| Formula | Case | Method | Remark | Result |
|---|---|---|---|---|
| a-Al2O3-coated a-In3GaZn2O8 | O vacancy with added 2 H (charge +4; 5.7 Å into the amorphous In3GaZn2O8 from the interface; nearest its centre are O at 1.4 Å, In at 1.8 Å and In at 2.1 Å) in a stack | PBEsol on HSE06 geometries | atoms' shifts narrowly missed their lab check; one small model of the interface; includes a wider rearrangement of the stack; the passivant doesn't stay bonded at the defect; the defect has rebonded away from its first site | change in In 3d binding energy on introducing the defect (initial-state model, single atom, lower in value of 2 kinds of site 4.4 Å from the defect centre) 0.53 eV; defect-induced chemical shift of the indium 3d binding energy (initial state, one atom, higher-valued of 2 environments at 4.4 Å from the defect centre) 0.85 eV; initial-state contribution to the defect-induced Zn 2p binding-energy shift of an atom 4.6 Å from the defect's center 1.45 eV; initial-state contribution to the defect-induced In 3d binding-energy shift of an atom 4.8 Å from the defect's center 0.99 eV; initial-state contribution to the defect-induced O 1s binding-energy shift of an atom 5.1 Å from the defect's center 0.48 eV; initial-state contribution to the defect-induced O 1s binding-energy shift of an atom 5.4 Å from the defect's center 1.03 eV |
| a-Al2O3-coated a-InGaZnO4 | O vacancy (charge 0; 2.0 Å into the amorphous Al2O3 from the interface; nearest its centre are In at 1.3 Å, Al at 1.9 Å and O at 2.8 Å) in a stack | PBEsol on HSE06 geometries | atoms' shifts narrowly missed their lab check; one small model of the interface; includes a wider rearrangement of the stack | initial-state contribution to the defect-induced In 3d binding-energy shift of an atom 1.3 Å from the defect's center 0.29 eV; initial-state contribution to the defect-induced Al 2p binding-energy shift of an atom 1.9 Å from the defect's center 0.67 eV; initial-state O 1s binding-energy shift caused by the defect (mean over 2 atoms 2.8 Å from the defect's centre, the 3rd highest in value of 3 sorts there) 0.21 eV; defect-induced O 1s BE shift without final-state effects (one atom 2.8 Å from the defect center, 2nd highest signed value of the 3 site types there) 0.41 eV; change in O 1s binding energy on introducing the defect (initial-state model, single-atom value, highest among 3 kinds of site 2.8 Å from the defect centre) 0.48 eV; initial-state contribution to the defect-induced O 1s binding-energy shift of an atom 2.9 Å from the defect's center 0.38 eV |